Within DD-RSH-CAM, K on Zr's site in monoclinic ZrO2 in P21/c (remark: the carriers may be the host's own; a charge may not be stable; a further charge may be stable) is found to have a highest stable charge of 1 e.
Slip on (110) with slip vector [001] in Al1 Ru1 in Pm-3m, #221 (under 3% compressive strain along the plane's normal, counting the work against that constant stress) was studied in PBEsol on r2SCAN geometries (remark: not checked against measurements; the true top may lie between two points), where its unstable stacking fault energy (also relaxed sideways) equals 1227 mJ/m².
Within r2SCAN+rVV10//rev-vdW-DF2, the reaction CH3N(CH3)CH2C(CH3)O* → CH3N(CH3)CHC(CH3)O* + H* on Ni-terminated δ-Ni2Si(100) (axes b < a < c) (remark: the same calculation in rev-vdW-DF2 missed its lab check) is found to have an activation barrier from the adsorbed reactant of 0.91 eV and an energy of the transition state relative to the gas-phase reactant of -1.44 eV.
Within HSE06-D3(BJ)//r2SCAN+rVV10, the etch step (*N)SiF3 + H(g) → *NH + SiF3(g) (H• breaking the last Si-N back bond, from the N side; once the site has reacted with 2 HF) on amorphous Si₃N₄ surface with 4.3 F/nm² and 4.3 NH/nm² (at a site with one Si that starts bonded to F at 1.57, F at 1.58, F at 1.58 and N at 1.67 Å, whose 1.67 Å bond breaks, 1.16 nm² cell) (remark: not checked against measurements; one patch of a glass that a learned potential made; one site of one small amorphous model; the surface is metastable, as it has a lower form) is found to have an adsorption energy before reaction (negative if bound) of -0.05 eV.